DFT results

Task: estimate the r2SCAN+SOC result for hafnium zirconium titanium nitride (Hf3ZrTi2N6) (No. 2) (ε_biax = +1.6% in the (001) plane, all other strains zero).
Answer: density of states within about 0.4 eV of the Fermi level 0.377 states/eV per atom